We ran HSE06 on BaY4Ge3Si2O17 (#11) (species: H2O Si) and found that its −ΔE_rxn for H2O uptake is 0.60 eV per molecule, its first-step gravimetric H2O capacity is 0.00 %, its −ΔE_rxn with Si(s) is 3.63 eV per Si atom and its relative mass increase Δm/m_0 for the first Si uptake step is 8.1 %.